First-principles data

[SevenNet-l3i5 (machine-learned potential)] IrCuAl2 (P63mc), Co at the Ir position, substituted fraction x = 1/8: substitution energy = 0.84 eV
[GGA-PBE] alpha-CsCl (Pm-3m), (110) surface, 5.7 Å film: surface energy γ = 0.17 J m⁻²
[DFT-LDA] rhombohedral Bi2Te3 (R-3m): theoretical smallest valence-to-conduction band gap at the same k-point = 0.377 eV; vs experiment: smallest direct gap 0.18 eV
[GGA-PBEsol] ordered W0.5Mo0.5 (Cmmm), (1 0 0) facet, 6.3 Å thick film: density of electronic states g(E) within roughly 0.2 eV on either side of the Fermi level = 1.279 states/eV per atom
[GGA-PBE] TaC, (110) film, ca. 9 Å thick, outermost tantalum exchanged for hafnium: work function Φ = 3.35 eV
[PW91] PtPdTe4 (P21/c), (0 1 0) facet, 9.9 Å thick film (remark: doubtful: it includes the strain energy of another functional's geometry): surface energy γ = 0.20 J m⁻²
[GGA-PBEsol] SnPtSe4 (P2/m), sheet, 1L nanosheet (remark: doubtful: it includes the strain energy of another functional's geometry): E_f = -0.36 eV/atom
[EAM (force field)] hcp Fe (P63/mmc), (10-10) surface, 17.0 Å film: surface energy γ = 1.53 J m⁻²; vs experiment: Fe (α (bcc), Im-3m): mean surface energy 2.2 J/m²